crystal	system	method	min. Ru-Si interatomic distance, d_min [angstrom]	Bader charge on the ruthenium solute [e]	additional expansion perpendicular to the boundary plane vs. the clean boundary [angstrom]
Ru on the Co site at the Σ3 (112)[1-10] symmetric tilt GB in CaF₂-type CoSi₂	0.96 solute atoms per nm²	r²SCAN	2.39	-1.22	0.03